At the DFT-LDA level, the (110) face of tin ditelluride (space group Pa-3) (5.3 Å slab) shows a CBM depth below vacuum of 4.0 eV.